r²SCAN+rVV10 gives LiBiSe2 (I41/amd) a mean atomic volume of 24.1 Å^3/atom.

r2SCAN gives Sc2TlC (P63/mmc) a mean atomic volume of 18.6 Å^3/atom.

PBEsol gives ScNiC2 (Amm2) a mean atomic volume of 10.3 Å^3/atom.

r2SCAN predicts that FeNiSb6 (C2/m) has a mean atomic volume of 23.5 Å^3/atom.

r2SCAN gives Mg2Si5O12 (P2/c) a mean atomic volume of 11.3 Å^3/atom.

r2SCAN gives Nb2CoB2 (Immm) a mean atomic volume of 11.1 Å^3/atom.

r2SCAN gives FePtP6 (Pn-3) a mean atomic volume of 15.4 Å^3/atom.

r²SCAN+rVV10 gives ordered Sn0.5Ge0.5Se (R3m) a mean atomic volume of 25.1 Å^3/atom.

r²SCAN+U gives Cu2ZnTi2Ta2O12 (Pnn2) a mean atomic volume of 10.9 Å^3/atom.

r2SCAN gives Na4Al4Si19 (I-43m) a mean atomic volume of 20.4 Å^3/atom.

r²SCAN+rVV10 gives Sm8Bi3O9 (I-4m2) a mean atomic volume of 20.1 Å^3/atom.

r2SCAN predicts that Ni3ZnN (P63/mmc) has a mean atomic volume of 10.4 Å^3/atom.